First-principles data

r2SCAN+SOC run on Y4Pd3Cu (Pmm2), neutral Pd interstitial, 32-atom cell, from the pure elements finished: formation energy = -0.2 eV
rVV10 run on Sb₂AsS₂ (C2/m, No. 12), point defect Ir_Sb (5-fold site), site fraction 1/12 finished: substitution energy = 0.9 eV
MACE-MPA-0 (machine-learned potential) run on Ti-Co-Al compound TiCoAl₄ (Amm2, No. 38) finished: volume = 15 Å³/atom
DFT (PBEsol) run on NpSe (Fm-3m), (110) surface, 10.1 Å film finished: mean distance to the nearest neighbour = 2.816 Å, distance between the film's outermost nuclei = 8.319 Å, shortest distance between two atoms = 2.771 Å
hybrid DFT (HSE06) run on Mg2NF (I41/amd), (110) surface, 8.9 Å film finished: calculated smallest direct gap = 1.945 eV
r2SCAN+SOC run on RhCuAl2 (Fm-3m), Si substituting for Al, 1 in 16 finished: substitution energy = 0.8 eV
DFT (r2SCAN) run on InGa2PSb2 (Cm), (010) surface, 8.5 Å film finished: electron affinity = 3.8 eV
r2SCAN+D3(BJ) run on CdCu₂SiS₄ (Pmn2₁, No. 31), point defect Sn_Cu, site fraction 1/8 (remark: doubtful: it includes the strain energy of another functional's geometry) finished: substitution energy = 2.8 eV
r2SCAN+D3(BJ)-ATM run on Sn₂TaSSe₅ (Cm, No. 8), two-dimensional (2D) nanosheet, 2L (remark: doubtful) finished: work function = 5.4 eV
hybrid DFT (HSE06) run on aluminum diboride (P6/mmm, No. 191), point defect Ti_Al, site fraction 1/24 (remark: doubtful) finished: substitution energy = -2.8 eV
BEEF-vdW run on hafnium titanium nitride (Hf₃TiN₄) (C2/m, No. 12), point defect B_N (site 1 of 5), site fraction 1/24 finished: density of states within about 0.4 eV of the Fermi level = 0.354 states/eV per atom
DFT (PBEsol) run on cesium vanadium sulfide (CsVS₃), thin film exposing the (100) face, around 10 Å in thickness, indices relative to the ordered structure's axes, outermost S exchanged for Se finished: electron affinity = 4.1 eV